Simulation summary

Q: What does DFT-PBEsol give for monoclinic (P21/c) Hf<sub>0.5</sub>Zr<sub>0.5</sub>O<sub>2</sub> where Y occupies 6.25% of the cation sites and Cl occupies 3.12% of the anion sites (zero external stress, random alloy modelled by one Hf<sub>15</sub>Zr<sub>15</sub>Y<sub>2</sub>O<sub>62</sub>Cl<sub>2</sub> SQS) (remark: not checked against measurements)?
A: The tr(ε<sub>∞</sub>)/3 is 5.17.

Q: What does LAK on r2SCAN geometries give for an O atom (bonded to 3 In; 2.60 Å from the defect) at interstitial H (charge -1; as a hydroxyl; nearest metals Ga at 2.3 Å, Zn at 2.5 Å, Zn at 2.8 Å, Ga at 2.9 Å and In at 2.9 Å) in amorphous In-Ga-Zn oxide (In:Ga:Zn = 2:3:1) (remark: such values missed their lab check; a learned potential made the glass; it may ionize in a larger cell; metals trap two of the electrons, and in HSE06 such forms are almost never as stable as charge +1)?
A: The oxygen-17 quadrupolar coupling C_Q is 3.40 MHz.

Q: What does rev-vdW-DF2//r2SCAN+rVV10 give for the etch step (*N)2(*NH)SiBr + HF(g) + H2O(g) → (*N)2SiBrF···*NH2 + H2O(g) (HF adding across the Si-N back bond (to *NH), with H2O as the proton's relay) on β-Si<sub>3</sub>N<sub>4</sub>(0001) with 6.0 × 10¹⁴ NH<sub>2</sub>/cm² and 6.0 × 10¹⁴ NH/cm² (cell area 1.50 nm²) (remark: r2SCAN+rVV10 missed its lab check on barriers; a proton is already shared or passed in the adsorbed state)?
A: The ΔE‡ relative to the adsorbed reactants is 1.79 eV.

Task: estimate the RPBE result for the Σ99 (771)[1-10] symmetric tilt grain boundary in fcc Cu (tension normal to the boundary at 0 K, lateral lattice fixed, 66-site bicrystal, minimum width 2.5 Å, boundary spacing 12 Å, 450 eV cutoff) (remark: not checked against measurements; a lower structure of the boundary exists; a rearranged structure's, as it gave way in part first, so it may depend much on the loading steps; usually a few % past an instability).
Answer: highest normal stress reached in ideal tensile deformation 16.0 GPa

Task: estimate the LAK on r2SCAN geometries result for Si<sub>3</sub>Ge:B (P-4m2, [B] = 1.9×10²⁰ cm⁻³, 0.521% of Si sites) (ordered alloy, periodic neutral doping, site next to 4 Si atoms, host r2SCAN lattice (no dopant-induced strain), site symmetry -42m, without spin-orbit coupling) (remark: not checked against measurements; another form is close in energy, and other methods may prefer it).
Answer: band velocity at the Fermi surface normalized to the undoped band's (corrected for the dopant array's band folding) 1, band-unfolding weight on the Fermi surface 95 %, B contribution to the band at the Fermi level 0.9 % and projected weight of the undoped band on the atom to be replaced, at the Fermi surface 0.3 %

Task: estimate the DD-PBE0 on HSE06 geometries result for Li on Al's site next to Si on Al's site in wurtzite AlN in P63mc (charge 0, spin 1/2, about C1 symmetry, nucleus: Al with 4 N at 1.87 to 1.91 Å, 1.89 Å from the atom with the most spin, the higher in isotropic coupling's size of 2 such).
Answer: aluminum-27 nuclear quadrupole coupling eQV_zz/h 5.09 MHz and net spin within the atom's Voronoi cell -0.003 electrons

Task: estimate the DFT-HSE06 result for Ge-site Mg in α-quartz germanium dioxide (N↑ − N↓ equivalent to 1 μB at q = +1 and 0 μB at q = 0) (remark: it has rearranged away from the named sites; the same atoms are lower as another defect; such values missed their lab check).
Answer: emission FWHM at 0 K for electron capture in charge state +1 0.59 eV

Task: estimate the r2SCAN molecular dynamics result for the recoil ejection of TiO from the surface of initially bare TiN(100), then modified (N replaced by O: 2.8 per nm²) (kick along the outward normal to the group TiO as a whole with ligands that it shared with its neighbours, which has 3 Ti-N, 1 Ti-O and 4 O-Ti bonds to the surface and whose Ti lies 0.22 Å below the highest atom, 0.71 nm² cell at 0 K, one trajectory after a recoil of 11.07 eV).
Answer: mag. moment on the TiO (atomic spheres, 103.59 fs) 1.12 Bohr magnetons and mag. moment on the TiO (atomic spheres, 128.36 fs) 1.09 Bohr magnetons

Q: What does DFT-HSE06 give for a defect pair of Zr-site La and Zr-site Al in monoclinic zirconia (charge -1, spin 1/2, about C1 symmetry, nucleus: O with 3 Zr at 2.05 to 2.14 Å, 4.8 Å from the atom with the most spin) (remark: this charge is never the stable one)?
A: The ¹⁷O hyperfine coupling (A<sub>xx</sub> + A<sub>yy</sub> + A<sub>zz</sub>)/3 is -4.26 MHz, the ¹⁷O dipolar hyperfine coupling T (A∥ = a<sub>iso</sub> + 2T) is -2.94 MHz, the ¹⁷O quadrupolar coupling constant C<sub>Q</sub> is -0.57 MHz, the quadrupolar asymmetry parameter η<sub>Q</sub> is 0.47, the net spin within the atom's Voronoi cell is 0.016 electrons and the atomic s spin population ρ<sub>s</sub> (PAW sphere) is 0.001 electrons.

Q: What does r2SCAN molecular dynamics give for the recoil ejection of Cl from the surface of Cl/Mo(110) at a coverage of 4.8 atoms/nm² (0.84 nm² slab at 0 K, Cl launched along the outward normal from 0.01 Å below the top atom, 3 bonds to substrate Mo) (remark: not checked against measurements)?
A: The outward E<sub>kin</sub> of Cl after escape (estimate for 4.749 eV recoil) is 0.15 eV and the outward E<sub>kin</sub> of Cl after escape (estimate for 6.587 eV recoil) is 2.02 eV.

Q: What does ωB97M-V/C-PCM//B3LYP-D4 with no outer waters and a literature proton hydration energy give for the solution-phase equilibrium [Sr(C<sub>2</sub>H<sub>4</sub>NO<sub>2</sub>)(H<sub>2</sub>O)<sub>7</sub>]⁺ ⇄ [Sr(C<sub>2</sub>H<sub>4</sub>NO<sub>2</sub>)(OH)(H<sub>2</sub>O)<sub>6</sub>] + H⁺ (solvent: water) (ligand, in any protonation state: glycinate) (remark: the same calculation in ωB97M-V/SMD missed its lab check)?
A: The pK_a at 25 °C is 16.4.

Q: What does optB88-vdW//rev-vdW-DF2 give for the surface step Ir(C<sub>2</sub>H<sub>4</sub>)(acac)* → Ir(C<sub>2</sub>H<sub>4</sub>)* + acac* on the Ir(100) surface (acac: acetylacetonate) (remark: this method puts whole depositions too far uphill)?
A: The reaction energy at infinite separation of the adsorbed species is -0.18 eV.